Computed values

Calculations on CaLaCuAg (F-43m) with r2SCAN yield an average QTAIM charge of Ca of 1.31 e, an average QTAIM charge of La of 1.26 e, an average QTAIM charge of Cu of -1.22 e and an average QTAIM charge of Ag of -1.35 e. Calculations on NbCuAl (I4mm) with r2SCAN yield an average QTAIM charge of Nb of 0.42 e, an average QTAIM charge of Cu of -1.20 e and an average QTAIM charge of Al of 0.78 e. Calculations on Y4Rh2Zn5 (P2/m) with r2SCAN yield an average QTAIM charge of Y of 1.58 e, an average QTAIM charge of Rh of -1.57 e and an average QTAIM charge of Zn of -0.64 e. With r2SCAN, we obtain for Mg3Ga4Al2 (C2/m) an average QTAIM charge of Mg of 1.52 e, an average QTAIM charge of Ga of -1.70 e and an average QTAIM charge of Al of 1.13 e. With r2SCAN, we obtain for CdPd2(PO4)2 (Fddd) an average QTAIM charge of Cd of 1.47 e, an average QTAIM charge of Pd of 1.02 e, an average QTAIM charge of P of 3.86 e and an average QTAIM charge of O of -1.41 e. With r2SCAN, we obtain for RbAgRhF6 (P312) an average QTAIM charge of Rb of 0.94 e, an average QTAIM charge of Ag of 0.88 e, an average QTAIM charge of Rh of 1.97 e and an average QTAIM charge of F of -0.63 e. With r2SCAN, we obtain for Ta5W4Pt (P4/mmm) an average QTAIM charge of Ta of 0.86 e, an average QTAIM charge of W of -0.69 e and an average QTAIM charge of Pt of -1.52 e. Calculations on Sc2Br3Cl (C2/m) with r2SCAN+rVV10 yield an average QTAIM charge of Sc of 1.54 e, an average QTAIM charge of Br of -0.77 e and an average QTAIM charge of Cl of -0.79 e. With r2SCAN, we obtain for Sc2RuAl (P4/mmm) an average QTAIM charge of Sc of 1.45 e, an average QTAIM charge of Ru of -1.88 e and an average QTAIM charge of Al of -1.02 e. Calculations on EuPdSb (Pnma) with r2SCAN yield an average QTAIM charge of Eu of 1.36 e, an average QTAIM charge of Pd of -0.76 e and an average QTAIM charge of Sb of -0.60 e. Calculations on PtTe2Se2 (C2/m) with r2SCAN+rVV10 yield an average QTAIM charge of Pt of -0.25 e, an average QTAIM charge of Te of 0.46 e and an average QTAIM charge of Se of -0.34 e. With r2SCAN+rVV10, we obtain for 1T-TiSeS an average QTAIM charge of Ti of 1.78 e, an average QTAIM charge of Se of -0.80 e and an average QTAIM charge of S of -0.97 e.